fcc Sn by r2SCAN => plasma energy 11.27 eV, root-mean-square Fermi velocity 16.2 ×10⁵ m/s, ρ_0 × λ 6.40 ×10⁻¹⁶ Ω m²
PtBa2As2 (#12) by r²SCAN+rVV10 => unscreened free-electron (Drude) plasma energy 2.21 eV, minimum Drude plasma frequency over polarization directions 0.86 eV, lowest plasmon frequency 11.61 eV, fraction of incident sunlight absorbed by an opaque specimen 60 %, daylight transmittance of a 10 nm film 40 %, spectral width of the hyperbolic regime 0.26 eV
Zn4CoY (#51) by r2SCAN => average volume per atom 16.2 Å3/atom
ZnPt5 (#12) by r2SCAN => R at λ = 450 nm 65 %, R at λ = 550 nm 70 %, R at λ = 633 nm 74 %, R at λ = 650 nm 74 %
CaMgBr4 (P2/m) by r²SCAN+rVV10 => convex hull distance ΔE_hull 19 meV atom⁻¹, E_coh 3.65 eV/atom, theoretical density 3.61 g/cm³
Pd3Ag2Se2 (C2/m) by r2SCAN => worst-axis resistivity scaling figure of merit ρ_0 × λ 35.2 ×10⁻¹⁶ Ω m²
C17H18O (P-1) by r²SCAN+rVV10 => mean atoms-in-molecules (AIM) basin volume for C 10.2 Å3, mean atoms-in-molecules (AIM) basin volume for H 6.6 Å3, mean atoms-in-molecules (AIM) basin volume for O 17.3 Å3
Al2O3 (#14) by r2SCAN => mean atoms-in-molecules (AIM) basin volume for Al 3.4 Å3, mean atoms-in-molecules (AIM) basin volume for O 13.6 Å3
Ir3Ni13 (#38) by r2SCAN => mean atoms-in-molecules (AIM) basin volume for Ni 10.4 Å3, mean atoms-in-molecules (AIM) basin volume for Ir 15.7 Å3
InY4Ge3 (#25) by r2SCAN => unscreened free-electron (Drude) plasma energy 3.41 eV, minimum Drude plasma frequency over polarization directions 1.93 eV, lowest plasmon frequency 14.17 eV, fraction of incident sunlight absorbed by an opaque specimen 53 %, daylight transmittance of a 10 nm film 30 %, spectral width of the hyperbolic regime 0.00 eV
PdCa3Ge3 (#63) by r2SCAN => E_form -0.75 eV/atom
Au2GaGe (R3m) by r2SCAN => Im ε_inter at ħω = 3 eV 8.4, Im ε_inter at ħω = 5 eV 4.0
Au2GaAl3 (P-4m2) by r2SCAN => E_form -0.41 eV/atom
Sn2Pt4Ca (#136) by r2SCAN => Ca 3d partial density of states at the Fermi level per eV per Ca atom 0.28, Pt 5d partial density of states at the Fermi level per eV per Pt atom 0.32, Sn 5s partial density of states at the Fermi level per eV per Sn atom 0.051, Sn 5p partial density of states at the Fermi level per eV per Sn atom 0.42
CuPtPdMn (#216) by r²SCAN + spin-orbit coupling => magnetic anisotropy energy density 1.80 MJ/m³, magnetic anisotropy energy (MAE) 0.63 meV per magnetic atom
K2PO3F (#62) by r²SCAN shifted to the HSE06 gap => long-wavelength index of refraction 1.49, high-frequency dielectric constant 2.23, real refractive index (589 nm) 1.50, long-wavelength refractive-index anisotropy 0.022, optical birefringence at 589 nm 0.023, Abbe's number 83
ScYTeS (#160) by r2SCAN => Im ε_inter at ħω = 0.5 eV 64, Im ε_inter at ħω = 0.75 eV 46, Im ε_inter at ħω = 1 eV 24, Im ε_inter at ħω = 1.25 eV 19, Im ε_inter at ħω = 1.5 eV 15, Im ε_inter at ħω = 2 eV 12
Zn3RuY4 (#47) by r2SCAN => stiffness coefficient c44 21.3 GPa, stiffness coefficient c55 47.9 GPa, stiffness coefficient c66 48.6 GPa
PaTeI2 (#8) by r²SCAN+rVV10 shifted to the HSE06 gap => long-wavelength index of refraction 3.45, high-frequency dielectric constant 11.9, real refractive index (589 nm) 2.58, long-wavelength refractive-index anisotropy 1.756, optical birefringence at 589 nm 0.166, energy at which direct absorption first reaches 1 per micrometre 0.53 eV
DyCsGeI6 (#149) by r²SCAN+rVV10 => mean atoms-in-molecules (AIM) basin volume for Cs 40.9 Å3, mean atoms-in-molecules (AIM) basin volume for Dy 17.3 Å3, mean atoms-in-molecules (AIM) basin volume for Ge 19.1 Å3, mean atoms-in-molecules (AIM) basin volume for I 52.4 Å3
LiSiBS4 (#82) by r2SCAN => convex hull distance ΔE_hull 18 meV atom⁻¹, E_coh 4.31 eV/atom, theoretical density 2.25 g/cm³
C15H10F2N2O5 (#7) by r²SCAN+rVV10 => calculated E_gap 2.19 eV
SrCa2F (Fd-3m) by r²SCAN+rVV10 => plasma energy 2.69 eV, root-mean-square Fermi velocity 4.94 ×10⁵ m/s, ρ_0 × λ 35.9 ×10⁻¹⁶ Ω m²
V2CsAsO8 (#147) by r²SCAN shifted to the HSE06 gap => long-wavelength index of refraction 1.89, high-frequency dielectric constant 3.57, real refractive index (589 nm) 1.94, long-wavelength refractive-index anisotropy 0.068, optical birefringence at 589 nm 0.070, Abbe's number 25